Q: What does PBEsol give for C4CrO4V7 in Cm (remark: doubtful: the reference from which the result counts may be unsound)?
A: The energy of mixing ΔE_mix (reference states: V2CO and Cr2CO, both in space group P63/mmc) is -2.697 meV/atom.